{"formula": "reaction 2 Ru(Me-amd)2(CO)2(g) + 4 SiHCl3(g) → Ru2Si3(s) + SiCl4(g) + 4 CH3NCCH2(g) + 4 HCN(g) + 4 CO(g) + 4 H2(g) + 8 HCl(g)", "case": "Me-amd: N,N'-dimethylacetamidinate", "xc": "RPBE//rev-vdW-DF2", "remark": "this method missed its lab check, putting depositions too far uphill", "ΔG_rxn (300 °C, each gas at 1 bar) [eV]": -0.37}